Computed values

BaZrAs2 in P63/mmc
functional: DFT-PBEsol
K0: 69 GPa

GeHfO8Si2 in Cmm2, pressure: 4.5 GPa
functional: SCAN
calculated E_gap: 3.43 eV